DFT results

Formula  Symmetry  Case  Functional  Remark  Result
Hf5Ge3  P63/mcm, No. 193  r2SCAN structure  r2SCAN + SOC + Boltzmann transport with a constant relaxation time  the same calculation in r2SCAN missed its lab check on Hall coefficients for a constant mean free path  ordinary RH at 295 K (H ∥ a, low-field limit, negative if electron-like) -1.65 ×10⁻¹⁰ m³/C; low-field ordinary Hall coefficient RH at 295 K for B ∥ c 10.8 ×10⁻¹⁰ m³/C; orientationally averaged weak-field ordinary Hall coefficient at 295 K 2.49 ×10⁻¹⁰ m³/C
InPd2La  P63/mmc, No. 194  r2SCAN structure  LAK + Boltzmann transport with a constant relaxation time  the same calculation in r2SCAN missed its lab check on Hall coefficients for a constant mean free path  ordinary RH at 295 K (H ∥ a, low-field limit, negative if electron-like) -1.91 ×10⁻¹⁰ m³/C; low-field ordinary Hall coefficient RH at 295 K for B ∥ c -1.59 ×10⁻¹⁰ m³/C; orientationally averaged weak-field ordinary Hall coefficient at 295 K -1.80 ×10⁻¹⁰ m³/C
Pd5Ba  P6/mmm, No. 191  r2SCAN structure  PBEsol + Boltzmann transport with a constant mean free path  the same calculation in r2SCAN missed its lab check; a component's sign depends on the scattering that is assumed  ordinary RH at 295 K (H ∥ a, low-field limit, negative if electron-like) 0.511 ×10⁻¹⁰ m³/C; low-field ordinary Hall coefficient RH at 295 K for B ∥ c 3.48 ×10⁻¹⁰ m³/C; orientationally averaged weak-field ordinary Hall coefficient at 295 K 1.50 ×10⁻¹⁰ m³/C
IrV2B2  Pnnm, No. 58  r2SCAN structure, axes c < a < b  PBEsol + Boltzmann transport with a constant relaxation time  the same calculation in r2SCAN missed its lab check on Hall coefficients for a constant mean free path; a component's sign depends on the scattering that is assumed; so anisotropic that a polycrystal's value can lie far from the mean  ordinary RH at 295 K (H ∥ a, low-field limit, negative if electron-like) -2.30 ×10⁻¹⁰ m³/C; initial slope dρ_H/dB of the ordinary Hall resistivity for B ∥ b at 295 K (negative if electron-like) -0.504 ×10⁻¹⁰ m³/C; low-field ordinary Hall coefficient RH at 295 K for B ∥ c -0.805 ×10⁻¹⁰ m³/C; orientationally averaged weak-field ordinary Hall coefficient at 295 K -1.20 ×10⁻¹⁰ m³/C
SnZnBa  P63/mmc, No. 194  r2SCAN structure  PBEsol + Boltzmann transport with a constant relaxation time  the same calculation in r2SCAN missed its lab check on Hall coefficients for a constant mean free path; the mean Hall coefficient's sign depends on the scattering that is assumed; so anisotropic that a polycrystal's value can lie far from the mean  ordinary RH at 295 K (H ∥ a, low-field limit, negative if electron-like) 11.0 ×10⁻¹⁰ m³/C; low-field ordinary Hall coefficient RH at 295 K for B ∥ c 104 ×10⁻¹⁰ m³/C; orientationally averaged weak-field ordinary Hall coefficient at 295 K 42.0 ×10⁻¹⁰ m³/C
Y4C5  Pbam, No. 55  r2SCAN structure, axes c < a < b  PBEsol + Boltzmann transport with a constant relaxation time  the same calculation in r2SCAN missed its lab check on Hall coefficients for a constant mean free path  ordinary RH at 295 K (H ∥ a, low-field limit, negative if electron-like) -3.82 ×10⁻¹⁰ m³/C; initial slope dρ_H/dB of the ordinary Hall resistivity for B ∥ b at 295 K (negative if electron-like) -3.61 ×10⁻¹⁰ m³/C; low-field ordinary Hall coefficient RH at 295 K for B ∥ c 11.3 ×10⁻¹⁰ m³/C; orientationally averaged weak-field ordinary Hall coefficient at 295 K 1.28 ×10⁻¹⁰ m³/C
NiYB4  I4/mmm, No. 139  r2SCAN structure  PBEsol + Boltzmann transport with a constant mean free path  the same calculation in r2SCAN missed its lab check; a component's sign depends on the scattering that is assumed  ordinary RH at 295 K (H ∥ a, low-field limit, negative if electron-like) -1.54 ×10⁻¹⁰ m³/C; low-field ordinary Hall coefficient RH at 295 K for B ∥ c -10.9 ×10⁻¹⁰ m³/C; orientationally averaged weak-field ordinary Hall coefficient at 295 K -4.66 ×10⁻¹⁰ m³/C
PtCuAsS2  Cmc21, No. 36  r2SCAN structure, axes a < c < b  r2SCAN + SOC + Boltzmann transport with a constant mean free path  the same calculation in r2SCAN missed its lab check; its Fermi surface is small, so slight doping could change this greatly; it has a gap, or nearly one, in some functional, so may be no metal  ordinary RH at 295 K (H ∥ a, low-field limit, negative if electron-like) -464 ×10⁻¹⁰ m³/C; initial slope dρ_H/dB of the ordinary Hall resistivity for B ∥ b at 295 K (negative if electron-like) -166 ×10⁻¹⁰ m³/C; low-field ordinary Hall coefficient RH at 295 K for B ∥ c -94.5 ×10⁻¹⁰ m³/C; orientationally averaged weak-field ordinary Hall coefficient at 295 K -242 ×10⁻¹⁰ m³/C
ZrBeSi  P63/mmc  r2SCAN structure  PBEsol + Boltzmann transport with a constant mean free path  the same calculation in r2SCAN missed its lab check  ordinary RH at 295 K (H ∥ a, low-field limit, negative if electron-like) -6.10 ×10⁻¹⁰ m³/C; low-field ordinary Hall coefficient RH at 295 K for B ∥ c -20.8 ×10⁻¹⁰ m³/C; orientationally averaged weak-field ordinary Hall coefficient at 295 K -11.0 ×10⁻¹⁰ m³/C
A15 IrV3  -  r2SCAN structure  r2SCAN + SOC + Boltzmann transport with a constant relaxation time  the same calculation in r2SCAN missed its lab check on Hall coefficients for a constant mean free path; the mean Hall coefficient's sign depends on the scattering that is assumed  low-field Hall coefficient R0 at T = 295 K 0.384 ×10⁻¹⁰ m³/C
SnPb3Zr5  P63/mcm, No. 193  r2SCAN structure  PBEsol + Boltzmann transport with a constant relaxation time  the same calculation in r2SCAN missed its lab check on Hall coefficients for a constant mean free path; so anisotropic that a polycrystal's value can lie far from the mean  ordinary RH at 295 K (H ∥ a, low-field limit, negative if electron-like) -3.15 ×10⁻¹⁰ m³/C; low-field ordinary Hall coefficient RH at 295 K for B ∥ c 9.78 ×10⁻¹⁰ m³/C; orientationally averaged weak-field ordinary Hall coefficient at 295 K 1.16 ×10⁻¹⁰ m³/C
ScPd2Ga  Fm-3m  r2SCAN structure  PBEsol + Boltzmann transport with a constant relaxation time  the same calculation in r2SCAN missed its lab check on Hall coefficients for a constant mean free path; the lattice has imaginary phonons at 295 K in one or more functionals  low-field Hall coefficient R0 at T = 295 K 0.472 ×10⁻¹⁰ m³/C